FeCl3, sheet by MACE-MPA-0 (machine-learned potential) (remark: not the ground state) -> ΔE_f -0.85 eV per atom
BP (boron phosphide), neutral antisite boron on the phosphorus sublattice in a sheet, 32-atom cell by PBE -> CBM depth below vacuum 5.22 eV